First-principles data

PET-MAD (a learned potential) run on Σ5(210) Cu grain boundary with C at both interstitial site 1 and the loose substitutional site (2-fold supercell) finished: segregation energy per defect = -0.77 eV, boundary energy = 0.107 J/m², excess volume = 0.775 Å
ωB97M-V (Psi4, def2-TZVPD, basis: jun-cc-pV(Q+d)Z) run on reaction between F₂(HO)Si-OCH₃ and HF finished: barrier = 0.508 eV, reaction energy = -0.279 eV
PET-MAD (a learned potential, grain ang: 18, relaxed ang: 12) run on Σ3 twist (110) molybdenum grain boundary with S substituting for Mo at the site of small atomic volume finished: segregation energy per defect = -0.823 eV, excess volume = 0.665 Å
LDA (CP2K, on a learned potential's structure) run on a Σ19(116) grain boundary in Ir, second form, with its tight atom taken out finished: specific resistance = 0.4511 fΩ m²
r2SCAN (our DFT code, on VASP's structure) run on P impurity occupying Si site 1 in atomic plane 1 of an amorphous Ti₀.₅₀(Si,Ge)0.50 contact to Si₀.₅Ge₀.₅ (sample 9, neighbouring atoms: 1 Ti, 2 Ge and 2 Si) finished: segregation energy from the bulk = -0.632 eV, shift of the electron barrier = -0.00635 eV
kinetic Monte Carlo on PET-MAD (a learned potential) run on O/Zr(0001) system after a total O₂ exposure of 300 L at T = 600 K finished: oxygen coverage = 0.93 ML
PET-MAD (a learned potential) run on a Σ5(210) grain boundary in Cu, second form, with its tight atom taken out finished: segregation energy per defect = -1.32 eV, boundary energy = 0.983 J/m², excess volume = 0.333 Å
PET-MAD (a learned potential) run on chemisorbed O on 1 ML Co/Cu(111) finished: O adsorption energy at 1/4 ML = -4.84 eV, O adsorption energy from 1/4 to 1/2 ML = -3.95 eV, O adsorption energy from 1/2 to 1 ML = -2.84 eV, upright O vibration at 1/4 ML = 516 cm⁻¹
r2SCAN (CP2K, on a learned potential's structure) run on Cu Σ13(510) GB with segregated S (interstitial site 1) and two host vacancies (loose and tight sites) finished: specific resistance = 0.5162 fΩ m²
r2SCAN (our DFT code, on a learned potential's structure) run on (101̄3) GB in Ru (configuration 2) with one S atom at interstitial site 1 and another replacing Ru at the expanded site finished: specific resistance = 0.7797 fΩ m²
PET-MAD (a learned potential) run on Si⁰–Si²⁺–O pathway for silicon migration (entry 24, Si–Si distance of 2.32 Å and Si–O–Si angle of 139°) in model A of the interface between (001) silicon and SiO₂ finished: energy change in the hop = -1.51 eV, migration barrier = 0.134 eV
PET-MAD (a learned potential, unrelaxed) run on sample 14 of silicon contacted by amorphous Ti₀.₅₀Si₀.₅₀ with the Si atom at site 2 of plane 2 (adjacent to 2 Ti and 3 Si) replaced by P finished: segregation energy from the bulk = -0.0829 eV
PET-MAD (a learned potential) run on O₂ on Re(0001) covered by a single atomic layer of Pt (no coadsorbates) finished: O2 dissociation barrier = 0.00 eV, O2 dissociative adsorption energy = -3.28 eV
PET-MAD (a learned potential, unrelaxed) run on sample 1 of silicon contacted by amorphous Ti₀.₆₂Si₀.₃₈ with the Si atom at site 3 of plane 1 (adjacent to 2 Ti and 3 Si) replaced by S finished: segregation energy from the bulk = -1.15 eV
r²SCAN run on a Σ3(112) grain boundary in W with C in hole 1, in a 2-fold cell finished: segregation energy per defect = -1.82 eV, boundary energy = -0.342 J/m², excess volume = 0.299 Å, specific resistance = 1.065 fΩ m²
HSE06 run on S diffusion step along Si³⁺-O-Si⁴⁺ linkage no. 32 (θ(Si-O-Si) = 155°) at the model C (110) Si/SiO₂ interface finished: energy change in the hop = -0.431 eV, migration barrier = 0.244 eV
a tunnelling model on r2SCAN (VASP, relaxed) run on As for Si in plane 2 (site 3, with 4 Si as neighbours) at a contact of amorphous Ti0.33Si0.67 on Si, sample 1 finished: log10 of the contact resistivity in Ω cm² = -9.29
a tunnelling model on HSE06 + spin-orbit coupling run on C-doped a-Ti₀.₅₀Si₀.₅₀/Si contact (sample 11, dopant on Si site 1 in the film, coordination 6 Ti + 2 Si) finished: log10 of the contact resistivity in Ω cm² = -9.07
HSE06 + spin-orbit coupling run on amorphous Ti₀.₅₀Si₀.₅₀ contact on Si (wide sample 10) with Sb in place of the Si atom at site 10 in the film (adjacent to 4 Ti and 3 Si) finished: segregation energy from the bulk = -1.19 eV, shift of the electron barrier = -0.0272 eV
PET-MAD (a learned potential) run on Tl atom moving along O-Si⁴⁺-O around site no. 9 (Si-O-Si bridges of 134° and 138°) at the interface between Si(001) and SiO₂ in structural model A under a strain of +1.5% finished: energy change in the hop = 2.82 eV, migration barrier = 3.20 eV
PET-MAD (a learned potential) run on chemisorbed O on 1 ML Li/Cd(0001) finished: O adsorption energy at 1/4 ML = -5.00 eV, O adsorption energy from 1/4 to 1/2 ML = -5.86 eV, O adsorption energy from 1/2 to 1 ML = -3.42 eV, upright O vibration at 1/4 ML = 279 cm⁻¹
the mean of r2SCAN and BEEF-vdW run on oxygen on Ni(111) at -4.5% strain finished: O adsorption energy at 1/4 ML = -2.14 eV, O adsorption energy from 1/4 to 1/2 ML = -0.812 eV, O adsorption energy from 1/2 to 1 ML = 0.939 eV, change in work function at 1/4 ML = 0.98 eV, energy of swapping the top two layers under oxygen = 0.00 eV/atom
the mean of r2SCAN and BEEF-vdW run on oxygen on the (111) face of aluminum subjected to -4.8% strain finished: O adsorption energy at 1/4 ML = -4.36 eV, O adsorption energy from 1/4 to 1/2 ML = -4.33 eV, O adsorption energy from 1/2 to 1 ML = -4.58 eV, change in work function at 1/4 ML = 0.07 eV, energy of swapping the top two layers under oxygen = 0.00 eV/atom
PET-MAD (a learned potential) run on O on a monolayer Ru skin over a Co interlayer on Ru(0001) finished: O adsorption energy at 1/4 ML = -3.89 eV, O adsorption energy from 1/4 to 1/2 ML = -3.38 eV, O adsorption energy from 1/2 to 1 ML = -2.61 eV, upright O vibration at 1/4 ML = 519 cm⁻¹
a tunnelling model on r2SCAN (VASP, relaxed, spin orbit: False) run on silicon contacted by amorphous Ti₀.₃₃Si₀.₆₇ (sample 4) with In in place of Si at site 2 of plane 2 (4 neighboring Si atoms) finished: log10 of the contact resistivity in Ω cm² = -9.25
r2SCAN (VASP) run on O₂ on (0001)-oriented rhenium strained by -3%, with an oxygen adlayer of 3/4 monolayer finished: O2 dissociation barrier = 0.37 eV, O2 dissociative adsorption energy = -6.33 eV, work function before O2 arrives = 6.36 eV
r²SCAN run on B for Ge in plane 1 (site 5, with 4 Ti and 2 Ge as neighbours) at a contact of amorphous Ti0.50(Si,Ge)0.50 on Si0.5Ge0.5, wide sample 9 finished: volume added by the dopant = -9.40 Å³, energy left once the dopant is taken out = 0.00050 eV, volume change left once the dopant is taken out, in size = 0.098 Å³
r²SCAN run on a Σ5(310) grain boundary in Mo with C in hole 1 and Cl for its roomy atom finished: segregation energy per defect = -2.11 eV, boundary energy = -2.46 J/m², excess volume = 1.52 Å, specific resistance = 1.692 fΩ m²
PET-MAD (a learned potential) run on Σ9(221) iridium grain boundary with phosphorus in interstice 1 and sulfur in interstice 2 finished: segregation energy per defect = -1.65 eV, excess volume = 1.80 Å
r2SCAN (our DFT code, k points: 12) run on oxygen on a monolayer of Re on Ni on Pd(111) at -3% strain finished: O adsorption energy at 1/4 ML = -3.48 eV, O adsorption energy from 1/4 to 1/2 ML = -3.40 eV, O adsorption energy from 1/2 to 1 ML = -3.11 eV, upright O vibration at 1/4 ML = 551 cm⁻¹
PET-MAD (a learned potential) run on a Σ3(112) grain boundary in Ir with H in hole 1 and Si for its tight atom finished: segregation energy per defect = -0.276 eV, excess volume = 0.979 Å
LDA (SIESTA, on a learned potential's structure, single-ζ) run on Ir Σ9(221) GB with interstitial P at site 2 finished: specific resistance = 0.8004 fΩ m²